At the r2SCAN level, kappa-phase GeHf₉Mo₄ shows a crystallographic density D_x of 12.18 g/cc, a formation energy with respect to competing phases of -5 meV atom⁻¹, a cohesion energy of 6.21 eV/atom and a Fermi-level density of states of 0.57 per eV per atom.

According to r2SCAN, cubic Nd₂O₃ has a crystallographic density D_x of 6.47 g/cc and a formation energy with respect to competing phases of -459 meV atom⁻¹. Experiment gives it a density of 6.515 g/cm³ (cubic).